When Ga2AlN2Sb (P3m1) is calculated with HSE06, the formation energy is -0.47 eV per atom.
We ran rVV10 on HfTeSe (C2/m) (under an applied pressure of 2 GPa) and found that its volume is 27.2 Å³ per atom.
When ordered PbSe0.8Te0.2 (R-3m) ((0001) in-plane biaxial strain of -2%) is calculated with PBEsol (remark: doubtful: the gap is so narrow that the bands may be crossed or inverted), the theoretical smallest direct gap is 0.263 eV.
When MgScZnGa (Pmmm) is calculated with r²SCAN, the formation energy is -0.40 eV per atom.
When SrMg2Y (Fm-3m) is calculated with LDA, the bulk modulus is 33 GPa.
We ran HSE06 on HfNb3Sn2 (Amm2) and found that its density of states within about 0.2 eV of the Fermi level is 0.527 states/eV per atom.
We ran SCAN0 on ordered Ga0.5Al0.5P0.5Sb0.5 (Pmm2) ((010) in-plane biaxial strain of +3%) (remark: doubtful) and found that its theoretical smallest direct gap is 1.363 eV.
We ran WC on Mg2Y3In (P-3m1) and found that its density of states within about 0.4 eV of the Fermi level is 0.869 states/eV per atom.